First-principles data

the gas-phase dissociative ionization e⁻ + YCl2(SMe) → YCl2⁺ + SMe + 2 e⁻
functional: CCSD(T)//ωB97X-D3(BJ)
remark: not checked against measurements
thermochemical threshold at 0 K: 10.41 eV